First-principles data

Q: What does r2SCAN+rVV10 give for hexagonal BaBr2?
A: The density is 4.92 g/cm³, the energy above competing phases is -832 meV/atom and the cohesive energy is 4.28 eV/atom.
As measured, BaBr2 (Pnma) has a density of 4.78 g/cm³ (298 K) and a cohesive energy of 275.8 kcal/mol.

Q: What does DFT-PBE give for cubic Ir3Th [Pm-3m]?
A: The density is 18.77 g/cm³, the energy above competing phases is 102 meV/atom, the cohesive energy is 7.64 eV/atom and the states at Fermi level is 0.67 per eV per atom.